Calculated properties

manganese indium nitride (Mn7InN2) (P4/mmm) by SOGGA (remark: doubtful: it includes the strain energy of another functional's geometry) -> formation energy from the elements -0.29 eV/atom
VPdAu6 (C2/m) by SevenNet-l3i5 (machine-learned potential) -> formation energy from the elements -0.03 eV/atom
AgSbSe (Pnma) by PET-OMat-S (machine-learned potential) -> formation energy from the elements -0.11 eV/atom
Sc-Rh-Zn compound Sc3Rh4Zn (R-3m) by AM05 (remark: doubtful: it includes the strain energy of another functional's geometry) -> formation energy from the elements -0.86 eV/atom